Within GGA-PBEsol, GeSnC (space group P3m1) is found to have a V/N of 18.1 Å³/atom.